Computed values

Crystal, Space group, Case, Method, Remark, Result
NiSi₂, "Fm3̄m, No. 225", potassium atom occupying a nickel lattice site, r²SCAN, -, K Bader charge 0.62 e; local magnetic moment on K 0 μ_B; relaxation volume ΔV_rel 23.5 Å^3; closest K-Ni contact 2.80 Å; closest K-Si contact 2.85 Å
RhAl, "Pm3̄m, No. 221", "potassium diffusing by the vacancy mechanism, on the Al sublattice, in a pair with one Al vacancy", r²SCAN, -, net Bader charge of the K atom in the transition state 0.53 e; magnetic moment of K at the transition state 0 μ_B; V_rel (saddle point) 12.7 Å^3; shortest K–Rh separation in the transition-state geometry 2.67 Å; shortest K–Al separation in the transition-state geometry 3.00 Å
α-SnO, "P4/nmm, No. 129", "potassium atom occupying a tin lattice site complexed with an yttrium atom occupying a tin lattice site, charge 0, atom: K with 4 O at 2.61 to 2.66 Å, part of the defect", r²SCAN, -, ground-state partial charge on potassium from Bader analysis 0.80 e
K on Ta's site in amorphous Ta40W35Si25, -, mean over sites, r²SCAN, a learned potential made the glass, q_Bader(K) 0.47 e; V_Bader(K) 12.8 Å^3; K magnetic moment 0 μ_B; first-neighbour distance of the K atom 2.66 Å
AuAl₂, "Fm3̄m, No. 225", potassium atom occupying a gold lattice site, r²SCAN, -, K Bader charge 0.65 e; local magnetic moment on K 0 μ_B; relaxation volume ΔV_rel 16.3 Å^3; closest K-Al contact 2.97 Å; closest K-Au contact 3.11 Å
K_i in amorphous Cu₅₀Zr₅₀, -, "optimized from starting points in the largest free-volume pockets, avg. over sites", r²SCAN, a learned potential made the glass, Bader partial charge of potassium at the transition state of the lowest-activation-energy hop 0.51 e; VB(K) at the TS of the lowest-Ea hop 16.0 Å^3; local moment on the K atom at the top of the lowest migration barrier 0 μ_B; distance from K to its nearest atom at the easiest hop's saddle 2.73 Å
ZrC, Fm-3m, "K migration by the vacancy mechanism, on Zr's site, paired with a vacancy of Zr", r²SCAN, -, "net atomic charge of K from Bader analysis, lowest-energy state 0.64 e; magnetic moment of K in the lowest-energy state 0 μ_B; relaxation volume Ω_rel of the lowest-energy state 3.6 Å^3; shortest K-C distance in the lowest-energy state 2.61 Å; shortest K-Zr distance in the lowest-energy state 3.15 Å"
K_i in amorphous Ti₃₅Al₁₅N₅₀, -, "optimized from starting points in the largest free-volume pockets, avg. over sites", r²SCAN, a learned potential made the glass, K Bader charge at the local minimum 0.68 e; K Bader volume at the local minimum 14.2 Å^3; local magnetic moment of K in the relaxed position 0 μ_B; nearest-neighbor distance of K in the relaxed structure 2.43 Å